trigonal TiMo₃Fe₈ (P3m1) was studied in r²SCAN, where its theoretical band gap equals 0.00 eV.
Ba4Y2ScInSe10 (Cm) was studied in r²SCAN, where its volume equals 29.9 Å³/atom.
the tetragonal CoAgAl₂ (110) surface (P4/mmm) (slab thickness = 6.0 Å) was studied in GGA-PBEsol, where its density of states within about 0.2 eV of the Fermi level equals 0.714 states/eV per atom.
Within r²SCAN, Mn_Ru in orthorhombic RuGeS (Pmn2₁) (25% Mn substitution) is found to have a net spin moment of the cell of 2.947 μB and a largest spin moment on one atom of 3.118 μB.
Within WC, chalcopyrite BeSiAs₂ is found to have a theoretical band gap of 0.93 eV.
Within r²SCAN, tetragonal BaCaW₂O₈ (I-4) (remark: doubtful) is found to have a hole mass (harmonic mean over directions) of 2.401 m_e.
the orthorhombic CoAl (100) surface (Pmmn) (slab thickness = 8.0 Å) was studied in GGA-PBE, where its mean distance to the nearest neighbour equals 2.429 Å, its distance between the film's outermost nuclei equals 6.869 Å and its shortest distance between two atoms equals 2.389 Å.
Within WC, tetragonal ordered HgSe₀.₅S₀.₅ (P-4m2) (remark: doubtful: it includes the strain energy of another functional's geometry) is found to have an energy of mixing from HgS and HgSe in the F-43m structure of 4.910 meV/atom.
Within GGA-PBEsol, the monoclinic ZnSiPAs (010) surface (Cc) (slab thickness = 11.6 Å) is found to have a theoretical smallest direct gap of 1.051 eV.
tetragonal BaCaTi₂O₆ (P4/mmm) was studied in SevenNet-0+D3(BJ) (machine-learned potential), where its volume equals 12.2 Å³/atom.
the rhombohedral ordered Ga₀.₅Al₀.₅P (11-20) surface (R3m) (slab thickness = 11.6 Å) was studied in PW91, where its electron affinity equals 4.41 eV.
Bi_Sn (site 2 of 2) in trigonal ZrSn₂SSe₅ (P3m1) (1 of 8 replaced) was studied in r2SCAN+rVV10, where its theoretical gap between filled and empty levels equals 0.000 eV.